Calculations on Pd5Si2 [C2/c, no. 15] with r²SCAN yield a formation energy of -0.60 eV/atom.

With r2SCANh, we obtain for Ga7AlNb8O32 [Cm, no. 8] a formation energy of -2.65 eV/atom.

Calculations on Ag12Zn12PdIn11Se36 [Cm] with r2SCAN+rVV10 yield a formation energy of -0.56 eV/atom.

With r²SCAN, we obtain for Ni2Rh13 [P-1, no. 2] a formation energy of 0.02 eV/atom.

With r²SCAN, we obtain for Fe5Ge2 [R-3m, no. 166] a formation energy of -0.02 eV/atom.

Calculations on Pr2Ti2O7 [P2_1, no. 4] with HSE06 yield a formation energy of -3.42 eV/atom.

Calculations on Ca2CuGe2 [C2/m, no. 12] with r2SCAN+rVV10 yield a formation energy of -0.62 eV/atom.

Calculations on Ra3Bi2O [Cmcm, no. 63] with r2SCAN+rVV10 yield a formation energy of -1.49 eV/atom.